Compound & Symmetry & Method & ε(0) \\
\hline
monoclinic TiSi$_2$O$_6$ & C2/c, #15 & hybrid DFT (HSE06) & 8.5 \\
Sr3Al3N5 & P-1 & DFT (r2SCAN) & 15.0 \\
Na3GaS3 & P21/c & DFT (r2SCAN) & 9.6 \\
orthorhombic TiBi$_2$O$_5$ & Cmc2$_1$, #36 & HSEsol & 32.8 \\